{"compound": "SrSiAs2", "space_group": "I-42d", "method": "PBEsol", "remark": "doubtful", "εs": 19.1}
{"compound": "LaHfSbO6", "space_group": "P312", "method": "PBEsol", "εs": 17.1}
{"compound": "rhombohedral Cs2K2CdP2", "space_group": "R-3m, no. 166", "method": "PBEsol", "remark": "doubtful", "εs": 8.7}
{"compound": "hexagonal TiSiO4", "space_group": "P63mc, no. 186", "expt.": "Ti0.5Si0.5O2 (alloy): static permittivity 23 (sol-gel film calcined at 600 C, 0.5 kHz to 13 MHz, approximate)", "method": "PBEsol", "εs": 4.8}
{"compound": "orthorhombic Na2CdBrCl3", "space_group": "Amm2, no. 38", "method": "PBEsol", "εs": 6.0}
{"compound": "Y2SSe2", "space_group": "Immm", "method": "PBEsol", "εs": 17.1}
{"compound": "AlAs", "expt.": "static permittivity 10.06 (300 K)", "method": "PBEsol", "εs": 11.5}
{"compound": "tetragonal Ag2TeI4", "space_group": "I4/m, no. 87", "method": "PBEsol", "εs": 11.5}
{"compound": "monoclinic YSc2InN4", "space_group": "P2/m, no. 10", "method": "PBEsol", "remark": "doubtful", "εs": 53.1}
{"compound": "BeCd3SeTe3", "space_group": "Cm", "method": "PBEsol", "remark": "doubtful", "εs": 11.1}
{"compound": "orthorhombic Na2LiSc6Nb3N12", "space_group": "Fmm2, no. 42", "method": "r2SCAN+D3(BJ)", "εs": 35.1}
{"compound": "orthorhombic SrAlGaS4", "space_group": "I222, no. 23", "method": "PBEsol", "εs": 9.8}
{"compound": "monoclinic Cd4ZnHgS4Se2", "space_group": "Cm, no. 8", "method": "PBEsol", "remark": "doubtful", "εs": 11.8}
{"compound": "triclinic ordered In0.5Ga0.5AlBP3", "space_group": "P1, no. 1", "method": "PBEsol", "remark": "doubtful", "εs": 12.2}
{"compound": "MgZrIrAl", "space_group": "F-43m", "method": "PBEsol", "εs": 37.2}
{"compound": "monoclinic BeGaSiN3", "space_group": "Cc, no. 9", "method": "PBEsol", "εs": 9.7}
{"compound": "cubic ordered SrTe0.25S0.75", "space_group": "Pm-3m, no. 221", "method": "PBEsol", "εs": 14.3}
{"compound": "orthorhombic SrO3", "space_group": "Aea2, no. 41", "method": "PBEsol", "εs": 10.1}
{"compound": "triclinic InGaAl4P6", "space_group": "P1, no. 1", "method": "PBEsol", "εs": 11.4}
{"compound": "KNaLiRhH6", "space_group": "F-43m", "method": "PBEsol", "εs": 14.8}
{"compound": "trigonal MgAcReO6", "space_group": "P312, no. 149", "method": "PBEsol", "εs": 24.4}
{"compound": "monoclinic In2Al3GaP4As2", "space_group": "C2, no. 5", "method": "PBEsol", "remark": "doubtful", "εs": 12.6}
{"compound": "BaY2O4", "space_group": "Fd-3m", "method": "PBEsol", "εs": 15.6}
{"compound": "vacancy-ordered double perovskite Rb2SnCl6", "space_group": "Fm-3m", "method": "PBEsol", "εs": 7.8}
{"compound": "monoclinic BaSr2Zn3O6", "space_group": "C2, no. 5", "method": "PBEsol", "εs": 12.9}
{"compound": "hexagonal ordered NaSe0.5S0.5", "space_group": "P63mc, no. 186", "method": "PBEsol", "remark": "doubtful", "εs": 8.7}
{"compound": "Na2AgPO4", "space_group": "I-42m", "method": "PBEsol", "εs": 6.0}
{"compound": "tetragonal ordered Ba0.5Sr0.5Sn0.5Ge0.5N2", "space_group": "I-4, no. 82", "method": "PBEsol", "εs": 18.5}
{"compound": "rhombohedral K3InF4", "space_group": "R3m, no. 160", "method": "PBEsol", "εs": 9.1}
{"compound": "orthorhombic ZnIn2Se2S2", "space_group": "Cmm2, no. 35", "method": "PBEsol", "remark": "doubtful", "εs": 11.0}
{"compound": "tetragonal SrGa2S4", "space_group": "I422, no. 97", "expt.": "SrGa2S4 (orthorhombic, Fddd): static permittivity 14", "method": "PBEsol", "εs": 10.3}
{"compound": "orthorhombic Ga2SiO5", "space_group": "Cmcm, no. 63", "method": "r2SCAN", "εs": 28.3}